{"formula": "Cu", "sg": "Fm-3m", "case": "F bound to a monovacancy, F coordinated by 12 Cu", "xc": "r2SCAN", "QTAIM atomic charge q(F) [e]": -0.74, "F Bader volume [Å^3]": 9.9}
{"formula": "pristine molybdenum (110) substrate", "case": "F atom (bonded to C, and to Mo of the surface; F-C 1.54 Å, F-surface Mo 2.28 Å) of intact adsorbed hexafluorobutadiene, surface coverage 0.89 nm⁻²", "xc": "r²SCAN on r²SCAN+rVV10 geometries", "remark": "at best metastable, as a reacted form is lower", "Bader atomic charge q(F) in the electronic ground state [e]": -0.62, "final-state Bader charge of F, including the core-hole charge [e]": -0.01, "screening electrons gained by the adsorbate with the core hole (Bader count, which overstates charge transfer)": 0.69}
{"formula": "α-cristobalite SiO2(101) with 4.9 single silanols per nm²", "case": "F atom (bonded to Si of the surface) of reacted ClF3 (split into ClF2HO (with OH from the slab, with no bond to the surface) and F (on Si)), coverage 0.61 per nm²", "xc": "r²SCAN on r²SCAN+rVV10 geometries", "remark": "other products may be lower", "Bader atomic charge q(F) in the electronic ground state [e]": -0.85, "final-state Bader charge of F, including the core-hole charge [e]": -0.02, "screening electrons gained by the adsorbate with the core hole (Bader count, which overstates charge transfer)": 0.14}
{"formula": "Si(111) slab with every first-layer Si terminated by a single CH3", "case": "F atom (in BF2; bonded to B; one of 2 alike) of reacted BF3 (split into CH3BF2 (with CH3 from the slab, with no bond to the surface) and F (on Si)), surface coverage 0.87 nm⁻²", "xc": "r²SCAN on r²SCAN+rVV10 geometries", "remark": "other products may be lower", "Bader atomic charge q(F) in the electronic ground state [e]": -0.84, "final-state Bader charge of F, including the core-hole charge [e]": -0.01, "screening electrons gained by the adsorbate with the core hole (Bader count, which overstates charge transfer)": 0.26}
{"formula": "Ir(111) surface with a 1/4 ML (2×2) oxygen overlayer in fcc hollow sites", "case": "F atom (bonded to C; one of 5 alike) of intact adsorbed hexafluorobutadiene, surface coverage 0.98 nm⁻²", "xc": "r²SCAN on r²SCAN+rVV10 geometries", "remark": "at best metastable, as a reacted form is lower; a bond of the surface opens", "Bader atomic charge q(F) in the electronic ground state [e]": -0.64, "final-state Bader charge of F, including the core-hole charge [e]": 0.05, "screening electrons gained by the adsorbate with the core hole (Bader count, which overstates charge transfer)": 0.62, "CLS_max − CLS_min for F 1s over like atoms (initial state) [eV]": 0.70}
{"formula": "Ru(0001)-(2×2) with 0.25 ML of O in hcp sites", "case": "F atom (bonded to C; one of 3 alike) of intact adsorbed CF3COOH, surface coverage 0.99 nm⁻²", "xc": "r²SCAN on r²SCAN+rVV10 geometries", "remark": "a charge-transfer final state, so the main line may lie higher", "final-state Bader charge of F, including the core-hole charge [e]": 0.04, "screening electrons gained by the adsorbate with the core hole (Bader count, which overstates charge transfer)": 0.57}
{"formula": "bare α-Al2O3(0001)", "case": "F atom (bonded to C; one of 7 alike) of intact adsorbed octafluorocyclobutane, coverage 0.73 per nm²", "xc": "r²SCAN on r²SCAN+rVV10 geometries", "remark": "less sure, as electrons probably drifted into a level that the hole pulls down", "final-state Bader charge of F, including the core-hole charge [e]": 0.08, "screening electrons gained by the adsorbate with the core hole (Bader count, which overstates charge transfer)": 0.08}
{"formula": "non-crystalline HfO2 carrying 6.7 OH per nm² of surface", "case": "F atom (in ClF, which has no bond to the surface; bonded to Cl; accepting an H bond from O) of reacted ClF3 (split into ClF (with no bond to the surface) and 2 × F (on Hf)), surface coverage 0.84 nm⁻²", "xc": "r²SCAN on r²SCAN+rVV10 geometries", "remark": "one small patch, and a learned potential made the glass; other products may be lower; less sure, as electrons probably drifted into a level that the hole pulls down", "final-state Bader charge of F, including the core-hole charge [e]": 0.08, "screening electrons gained by the adsorbate with the core hole (Bader count, which overstates charge transfer)": 0.31}
{"formula": "TiN(100) (clean surface)", "case": "F atom (in C4F5; bonded to C; one of 4 alike) of reacted hexafluorobutadiene (split into C4F5 (on Ti) and F (on Ti)), surface coverage 0.86 nm⁻²", "xc": "r²SCAN on r²SCAN+rVV10 geometries", "remark": "other products may be lower", "Bader atomic charge q(F) in the electronic ground state [e]": -0.66, "CLS_max − CLS_min for F 1s over like atoms (initial state) [eV]": 0.32}